Computed values

formula, space group, functional, result
Ag3Ba2Sn, #69, DFT-r2SCAN, resistivity times mean free path along worst axis 120 ×10⁻¹⁶ Ω m²
Ni2PdSc3Sn3, #189, DFT-r2SCAN, wavelength (dip in reflectance) 570 nm; reflectance (dip in reflectance) 51 %